DFT results

We ran DFT (PBEsol) on NbPt5Si in P4/mmm and found that its volumetric mass density is 16.96 g cm⁻³ and its total density of states (TDOS) at E_F is 0.76 per eV per atom.
When Ba2Pd2As in Immm is calculated with DFT (r2SCAN), the volumetric mass density is 7.28 g cm⁻³, the formation energy with respect to competing phases is 127 meV/atom, the cohesive energy of the solid is 3.84 eV per atom and the total density of states (TDOS) at E_F is 0.35 per eV per atom.
When NaHS in P21/m, #11 is calculated with r2SCAN+rVV10, the volumetric mass density is 1.87 g cm⁻³, the formation energy with respect to competing phases is -96 meV/atom and the cohesive energy of the solid is 3.00 eV per atom. In the lab, NaHS (R-3m) shows a density of 1.79 g/cm³ (given as specific gravity).
When PbCd2TiO6 in R3 is calculated with r2SCAN+rVV10, the volumetric mass density is 7.51 g cm⁻³, the formation energy with respect to competing phases is 32 meV/atom and the cohesive energy of the solid is 4.63 eV per atom.
When PdAu2TiO6 in C2/m, #12 is calculated with rev-vdW-DF2, the volumetric mass density is 7.75 g cm⁻³ and the formation energy with respect to competing phases is 165 meV/atom.
We ran r2SCAN+rVV10 on Pd2Pb2As in Cmc21, #36 and found that its volumetric mass density is 10.79 g cm⁻³, its cohesive energy of the solid is 3.92 eV per atom and its total density of states (TDOS) at E_F is 0.31 per eV per atom.
We ran DFT (PBE) on SrYGa2 in Pmmn, #59 and found that its volumetric mass density is 4.75 g cm⁻³, its formation energy with respect to competing phases is 35 meV/atom, its cohesive energy of the solid is 3.27 eV per atom and its total density of states (TDOS) at E_F is 0.70 per eV per atom.
We ran r2SCAN+rVV10 on Li2ZrI6 in R-3, #148 and found that its volumetric mass density is 4.71 g cm⁻³, its formation energy with respect to competing phases is -22 meV/atom and its cohesive energy of the solid is 3.21 eV per atom.
We ran DFT-LDA on Co2Ni3IrP3 in Amm2, #38 and found that its volumetric mass density is 9.81 g cm⁻³ and its total density of states (TDOS) at E_F is 0.24 per eV per atom.
We ran r2SCAN+rVV10 on Cs3SbTe4 in P1 and found that its volumetric mass density is 4.58 g cm⁻³, its formation energy with respect to competing phases is 49 meV/atom and its cohesive energy of the solid is 2.72 eV per atom.
When MgSi2B2O8 in Pnma, #62 is calculated with DFT (r2SCAN), the volumetric mass density is 3.01 g cm⁻³ and the cohesive energy of the solid is 6.38 eV per atom.
We ran DFT (r2SCAN) on PbZrS3 in Pnma, #62 and found that its volumetric mass density is 5.32 g cm⁻³, its formation energy with respect to competing phases is -17 meV/atom and its cohesive energy of the solid is 4.83 eV per atom.
We ran DFT (PBE) on LaB6 in Pm-3m, #221 and found that its volumetric mass density is 4.72 g cm⁻³, its cohesive energy of the solid is 6.52 eV per atom and its total density of states (TDOS) at E_F is 0.12 per eV per atom. As measured, it has a density of 4.7 g/cm³ and a cohesive energy of 6.249 eV per atom (atomisation enthalpy at 298 K, laser-induced fluorescence).
We ran r2SCAN+rVV10 on La2PBr2 in P-3m1 and found that its volumetric mass density is 4.95 g cm⁻³, its formation energy with respect to competing phases is -14 meV/atom, its cohesive energy of the solid is 5.06 eV per atom and its total density of states (TDOS) at E_F is 0.33 per eV per atom.
When La2Ni2GaGe3 in Amm2, #38 is calculated with DFT-LDA, the volumetric mass density is 7.74 g cm⁻³ and the total density of states (TDOS) at E_F is 0.48 per eV per atom.
When Hg2Zr5N4 in R-3m, #166 is calculated with DFT (r2SCAN), the volumetric mass density is 9.33 g cm⁻³, the cohesive energy of the solid is 5.86 eV per atom and the total density of states (TDOS) at E_F is 0.418 per eV per atom.